Calculated properties

According to r2SCAN, AsOPtY (space group P4/nmm) has a V/N of 17 A^3/atom.